First-principles data

a-InGaZnO₄ obtained at a quenching rate of 3 K ps⁻¹, O atom (bonded to 2 Ga and 1 Zn; 2.71 Å from the defect) at interstitial H (charge -1; as H on metal; nearest metals Ga at 1.6 Å, In at 2.1 Å, Zn at 2.6 Å, Zn at 3.2 Å and Zn at 3.3 Å) by LAK on r2SCAN geometries (remark: such values missed their lab check; a learned potential made the glass; usually not the lowest form at this charge; includes a lasting rearrangement of the glass) → oxygen-17 quadrupolar coupling C_Q 4.71 MHz